Computed values

Formula, Symmetry, System, experimental value, Theory, Remark, Result
2H-indium monoarsenide(11-20) slab, -, 8.6 Å film, InAs (F-43m): ionisation energy = 5.42 eV, HSEsol, -, E_vac − E_VBM 5.55 eV
BAs, P63/mmc, "sheet, 3 layers", -, rVV10, -, E_vac − E_VBM 5.04 eV
CdZnSeTe, R3m, "(11-20) surface, 8.6 Å film", -, Stillinger-Weber (force field), -, specific surface energy 0.75 J/m2
TiPdSi₂(010) slab, Pmc2₁, 9.5 Å film, -, PBEsol, -, vacuum work function 4.71 eV
FeB-type HfSi, Pnma, "(001) surface, 13.0 Å film", -, WC, doubtful: it includes the strain energy of another functional's geometry, specific surface energy 2.62 J/m2
La₃LuO₆(010) slab, Cm, 7.7 Å film, -, HSE06, -, E_vac − E_VBM 4.89 eV
Cd₃SSe₂, P-3m1, -, -, optB88-vdW, -, computed Eg 0.00 eV
Fe4CoPt5, P4/mmm, "(110) surface, 3.8 Å film", -, PBEsol, -, N(E) within ~0.2 eV of EF 1.011 states/eV per atom; spin polarization around the Fermi energy -60.40 %; largest local spin magnetic moment μ_spin 3.093 Bohr magnetons
gamma-magnesium dihydride, Pbcn, -, -, PBEsol, -, computed maximum gap around the Fermi energy 3.436 eV; computed electronic gap between occupied and empty levels 3.436 eV
CaPbSnHfO₆, Pmm2, -, -, B3LYP, doubtful: it includes the strain energy of another functional's geometry, mixing energy relative to Pb₂SnHfO₆ and Ca₂SnHfO₆ in the P4mm structure 1.518 meV per atom
Ga4P2AsSb, R3m, -, -, PBE, -, cell volume per atom 23.7 Å³ per atom
Zn₃GeO₄(11-20) slab, R3m, 5.1 Å film, -, PBE, -, specific surface energy 0.43 J/m2